Computed values

## zirconium tin carbide (Zr4SnC3) in P63/mmc, no. 194
DFT (r2SCAN) results
tin electric field gradient (Vzz): -31.0 ×10²¹ V/m²
(Vxx − Vyy)/Vzz at the Sn site: 0.00